Computed values

## Fe2Zn [Fmmm]
r²SCAN results
calculated density: 7.92 g cm⁻³
decomposition energy (negative if stable): 14 meV per atom
atomization energy per atom: 3.59 eV per atom
density of states at the Fermi level: 0.53 per eV per atom